Simulation summary

HfTiB2 [Pmc21], -4.5% biaxial strain in the (001) plane by DFT-PBEsol → largest Hf–ligand distance in the first coordination shell 2.497 angstrom, perpendicular strain ε⊥ along the (001) normal 2.593 %